DFT results

Compound & Symmetry & Case & Theory & Mean outward NN displacement Δr around the defect [Å] & Maximum displacement of a host atom from its unrelaxed position [Å] \\
\hline
trigonal Au7In6Sb2 & #164 & neutral indium vacancy defect (site 3 of 3), supercell size: 45 atoms & r2SCAN meta-GGA & -0.102 & 0.349 \\